Crystal & Case & Method & Remark & Mass-weighted displacement ΔQ between the charge states (0/-1) [amu^½ Å] & Largest displacement of an atom between the charge states (0/-1) [Å] \\
\hline
monoclinic HfO$_2$ & O-site F neighboring H at an interstitial site, on O bonded to 3 Hf at 2.08 Å on average, magnetization 0 μB per cell at charge 0 and 1 μB per cell at charge -1 & DFT-HSE06 & one charge is never the lowest (negative U) & 2.35 & 0.20 \\